r²SCAN shifted to the HSE06 gap predicts that triclinic Ba(PF₆)F (No. 2) has a refractive index at long wavelengths of 1.45, an electronic permittivity of 2.11, a refractive index at 589 nm of 1.46, a birefringence at long wavelengths of 0.027, a birefringence at 589 nm of 0.028 and a Abbe number of 120.

r²SCAN+U shifted to the HSE06 gap predicts that triclinic Bi₂MnInO₆ (No. 1) has a refractive index at long wavelengths of 2.30, an electronic permittivity of 5.30, a refractive index at 589 nm of 2.41, a birefringence at long wavelengths of 0.134, a birefringence at 589 nm of 0.139 and an onset of direct absorption at 1 per μm of 2.69 eV.

r²SCAN shifted to the HSE06 gap gives YPtF7 (P21/c) a refractive index at long wavelengths of 1.62, an electronic permittivity of 2.62, a refractive index at 589 nm of 1.64, a birefringence at long wavelengths of 0.012, a birefringence at 589 nm of 0.013 and a Abbe number of 48.

r²SCAN shifted to the HSE06 gap gives tetragonal Bi₂MoO₆ (No. 121) a refractive index at long wavelengths of 2.32, an electronic permittivity of 5.39, a refractive index at 589 nm of 2.42, a birefringence at long wavelengths of 0.024, a birefringence at 589 nm of 0.033 and a Abbe number of 18.

r²SCAN+U shifted to the HSE06 gap predicts that trigonal Ra₃CoTa₂O₉ (No. 164) has a refractive index at long wavelengths of 2.09, an electronic permittivity of 4.36, a refractive index at 589 nm of 2.13, a birefringence at long wavelengths of 0.014, a birefringence at 589 nm of 0.015 and a Abbe number of 35.

r²SCAN shifted to the HSE06 gap + spin-orbit coupling gives orthorhombic SrCa₂PbS₄ (No. 74) a refractive index at long wavelengths of 2.42, an electronic permittivity of 5.87, a refractive index at 589 nm of 2.60, a birefringence at long wavelengths of 0.012, a birefringence at 589 nm of 0.021 and a Abbe number of 9.9.

r²SCAN+rVV10 shifted to the HSE06 gap gives rhombohedral K₃PuCl₆ (No. 148) a refractive index at long wavelengths of 1.53, an electronic permittivity of 2.35, a refractive index at 589 nm of 1.55, a birefringence at long wavelengths of 0.006, a birefringence at 589 nm of 0.006 and a Abbe number of 56.

r²SCAN+U shifted to the HSE06 gap gives monoclinic LiWO₃ (No. 12) a refractive index at long wavelengths of 2.29, an electronic permittivity of 5.26, a refractive index at 589 nm of 2.52, a birefringence at long wavelengths of 0.583, a birefringence at 589 nm of 0.928 and an onset of direct absorption at 1 per μm of 2.33 eV.

r²SCAN shifted to the HSE06 gap predicts that orthorhombic SrDyAl₃O₇ (No. 35) has a refractive index at long wavelengths of 1.71, an electronic permittivity of 2.93, a refractive index at 589 nm of 1.73, a birefringence at long wavelengths of 0.024, a birefringence at 589 nm of 0.025 and a Abbe number of 57.

r²SCAN+U shifted to the HSE06 gap predicts that orthorhombic Ca₂BeMnO₅ (No. 36) has a refractive index at long wavelengths of 2.06, an electronic permittivity of 4.26, a refractive index at 589 nm of 2.14, a birefringence at long wavelengths of 0.162, a birefringence at 589 nm of 0.193 and a Abbe number of 17.

r²SCAN+U shifted to the HSE06 gap predicts that CsNa2MnO4 (I-42m) has a refractive index at long wavelengths of 1.79, an electronic permittivity of 3.21, a refractive index at 589 nm of 1.84, a birefringence at long wavelengths of 0.001, a birefringence at 589 nm of 0.000 and a Abbe number of 22.

r²SCAN+rVV10 shifted to the HSE06 gap gives NaMgSbS3 (P21/m) a refractive index at long wavelengths of 2.87, an electronic permittivity of 8.22, a refractive index at 589 nm of 3.33, a birefringence at long wavelengths of 0.203, a birefringence at 589 nm of 0.306 and an onset of direct absorption at 1 per μm of 2.19 eV.

r²SCAN+rVV10 shifted to the HSE06 gap predicts that orthorhombic MgSb (No. 61) has a refractive index at long wavelengths of 3.51, an electronic permittivity of 12.3, a refractive index at 589 nm of 4.94, a birefringence at long wavelengths of 0.364, a birefringence at 589 nm of 1.132 and an onset of direct absorption at 1 per μm of 1.61 eV.

r²SCAN shifted to the HSE06 gap predicts that orthorhombic Li₃Mg₂NbO₆ (No. 70) has a refractive index at long wavelengths of 1.91, an electronic permittivity of 3.64, a refractive index at 589 nm of 1.94, a birefringence at long wavelengths of 0.020, a birefringence at 589 nm of 0.020 and a Abbe number of 35.

r²SCAN+rVV10 shifted to the HSE06 gap gives trigonal Sr₂TeCl₂ (No. 164) a refractive index at long wavelengths of 1.98, an electronic permittivity of 3.93, a refractive index at 589 nm of 2.06, a birefringence at long wavelengths of 0.030, a birefringence at 589 nm of 0.040 and a Abbe number of 19.

r²SCAN shifted to the HSE06 gap predicts that orthorhombic MgCdPtO₄ (No. 74) has a refractive index at long wavelengths of 2.17, an electronic permittivity of 4.73, a refractive index at 589 nm of 2.26, a birefringence at long wavelengths of 0.200, a birefringence at 589 nm of 0.220 and an onset of direct absorption at 1 per μm of 3.38 eV.

r²SCAN+U shifted to the HSE06 gap gives monoclinic NaCrW₂O₈ (No. 13) a refractive index at long wavelengths of 2.14, an electronic permittivity of 4.59, a refractive index at 589 nm of 2.21, a birefringence at long wavelengths of 0.064, a birefringence at 589 nm of 0.073 and a Abbe number of 24.

r²SCAN shifted to the HSE06 gap predicts that Ca2YVO6 (P21/c) has a refractive index at long wavelengths of 2.24, an electronic permittivity of 5.03, a refractive index at 589 nm of 2.38, a birefringence at long wavelengths of 0.027, a birefringence at 589 nm of 0.038 and a Abbe number of 11.

r²SCAN shifted to the HSE06 gap gives monoclinic Nd₄N₂Se₃ (No. 15) a refractive index at long wavelengths of 2.62, an electronic permittivity of 6.84, a refractive index at 589 nm of 2.84, a birefringence at long wavelengths of 0.056, a birefringence at 589 nm of 0.086 and an onset of direct absorption at 1 per μm of 2.42 eV.

r²SCAN shifted to the HSE06 gap gives monoclinic Na₂ZnSi₃O₈ (No. 4) a refractive index at long wavelengths of 1.55, an electronic permittivity of 2.41, a refractive index at 589 nm of 1.57, a birefringence at long wavelengths of 0.003, a birefringence at 589 nm of 0.003 and a Abbe number of 70.

r²SCAN shifted to the HSE06 gap gives tetragonal BaGe₂P₂ (No. 105) a refractive index at long wavelengths of 3.25, an electronic permittivity of 10.6, a refractive index at 589 nm of 4.17, a birefringence at long wavelengths of 0.201, a birefringence at 589 nm of 0.306 and an onset of direct absorption at 1 per μm of 1.84 eV.

r²SCAN+rVV10 shifted to the HSE06 gap predicts that anti-Ruddlesden-Popper Ca4Sb2O (I4/mmm) has a refractive index at long wavelengths of 2.76, an electronic permittivity of 7.63, a refractive index at 589 nm of 3.24, a birefringence at long wavelengths of 0.090, a birefringence at 589 nm of 0.175 and an onset of direct absorption at 1 per μm of 1.84 eV.

r²SCAN+rVV10 shifted to the HSE06 gap predicts that LiBaYBr6 (P-31c) has a refractive index at long wavelengths of 1.80, an electronic permittivity of 3.22, a refractive index at 589 nm of 1.83, a birefringence at long wavelengths of 0.006, a birefringence at 589 nm of 0.006 and a Abbe number of 31.

r²SCAN+rVV10 shifted to the HSE06 gap predicts that triclinic C₁₃H₁₄N₆O₂ (No. 2) has a refractive index at long wavelengths of 1.74, an electronic permittivity of 3.04, a refractive index at 589 nm of 1.78, a birefringence at long wavelengths of 0.215, a birefringence at 589 nm of 0.244 and a Abbe number of 24.